Calculations on a surface O atom (bonded to H and Si, and to Hf of the adsorbate; 0.3 Å below the adsorbate-free surface's top heavy atom) beside the adsorbed product of the step O-H* + O-Hf(OMe)3* → (O)2Hf(OMe)2* + MeOH (earlier: Hf(OMe)4 monomer binds at O-H and loses OMe as MeOH) on non-crystalline SiO₂ carrying 4.1 OH per nm² of surface (surface coverage 0.69 nm⁻²) with HSE06 ΔSCF on r2SCAN+rVV10 geometries (remark: its lab check passed, but had no case like this; one small patch, and a learned potential made the glass; the surface is metastable, as it has a lower form; the product may have lower forms) yield a core-level O 1s binding energy (from the vacuum level of the adsorbate-free surface, calibrated to one measured line) of 539.96 eV and a core-level O 1s binding-energy shift (relative to the substrate's own line) of 1.79 eV.